DFT results

* Rb3Mn2Cl7 (I4/mmm), (112) surface, ending in half a plane of Cl over Cl, Rb, half a plane of Cl and Mn: r²SCAN+U+rVV10 occupied surface-state energy referenced to the valence band top 0.45 eV, isotropic part of the surface stress tensor (positive for tension) 0.2 N/m
* Cu2GaAlTe4 (I-42m), (101) surface, ending in half a plane of Ga over Te, from the bulk band edges: r²SCAN+rVV10 conduction band minimum below the vacuum level 4.62 eV
* NaSmSe2 (R-3m), N on Se's site, in the growth that favours it most: r²SCAN+rVV10 with HSE06 band edges formation energy at the VBM for charge state +2 1.55 eV, formation energy at the VBM for charge state 0 2.21 eV, formation energy at the VBM for charge state -1 2.59 eV
* Sr₆YMn(BO₃)₆ (No. 2), Va_Mn[0], Mn-rich: r²SCAN+U Δμ_tot -7 μ_B